First-principles data

## Rb$_2$CaP$_2$O$_6$ (No. 166)
r2SCAN results
occupation n_4p per Rb atom: 6.0
rubidium 4p band centre (filled states only, valence band top at zero): -9.29 eV
occupation n_3p per P atom: 1.5
phosphorus 3p band centre (filled states only, valence band top at zero): -5.23 eV
occupation n_2p per O atom: 5.1
oxygen 2p band centre (filled states only, valence band top at zero): -2.85 eV

## ScCd$_2$Sn (No. 123), 119Sn Mössbauer spectrum
r2SCAN results
Sn isomer shift δ (vs. CaSnO$_3$ or SnO$_2$): 2.02 mm/s
quadrupolar splitting for Sn: -1.79 mm/s
EFG tensor eigenvalue V$_{zz}$ for Sn: 21.6 ×10²¹ V/m²
η of the EFG at Sn: 0.00

## YZnInTe$_3$ (No. 63)
r2SCAN+rVV10 results
electron effective mass along [100]: 0.40 m₀
electron effective mass along the b axis: 0.41 m₀
electron effective mass along the c axis: 0.78 m₀

## Na3AsSe3 (P213)
r2SCAN+rVV10 results
energy above hull (E$_{hull}$): 0.0 meV per atom
cohesive energy (E$_{coh}$): 3.03 eV atom⁻¹
density: 3.69 g cm⁻³